Crystal & Symmetry & Case & Functional & Result \\
\hline
WMoN & R3m & at 1.5 GPa & r2SCAN & density of states within about 0.2 eV of the Fermi level 0.523 states/eV per atom; mean Fermi velocity 4.015 10⁵ m/s \\
Mg$_{2}$MnVO$_{6}$ & P4/mmm, No. 123 & - & PET-OMat-S (machine-learned potential) & lowest optical phonon at the zone centre (negative if imaginary) -240.0 cm⁻¹ \\